Computed values

RPBE//rev-vdW-DF2 gives the Al(iPr-amd)Cl2 fragment adsorbed on Al-terminated Ni2Al3(10-11) (iPr-amd: N,N'-diisopropylacetamidinate) (remark: the same calculation in rev-vdW-DF2 missed its lab check; some starts fell apart, so it may be short-lived) an E_ad (negative = bound) of 0.53 eV and a reaction energy of formation from solid aluminum and the gases CH4, NH3, HCl and H2 of 5.49 eV.
rev-vdW-DF2 predicts that N2H4 on the (0001) face of ruthenium precovered by 1,3-cyclohexadiene at 1.3 per nm² (1.59 nm² cell, chd: 1,3-cyclohexadiene) (remark: this method missed its lab check on clean surfaces; the search may have missed a lower arrangement of the layer) has an E_ad (negative = bound) of -1.36 eV.
r2SCAN+rVV10//rev-vdW-DF2 gives Zn(C2H5)2 adsorbed on (CH3)3CN-precovered Mo(110) with 2.9 (CH3)3CN per nm² (simulation cell of 1.75 nm² in the surface plane) (remark: the same calculation in rev-vdW-DF2 missed its lab check on clean surfaces; an adsorbed state may be short-lived; only a state on top of the layer, and a chemisorbed one may have been missed; it may split as it lands) an E_ad (negative = bound) of -0.46 eV.
RPBE-D3//r2SCAN+rVV10 gives pyridine adsorbed on bare monoclinic ZrO2(001) (molecularly adsorbed at 0.93 per nm²) (remark: the surface is metastable, as it has a lower form; a bond of the surface opens) an energy of adsorption, negative when adsorption is favorable of -1.57 eV.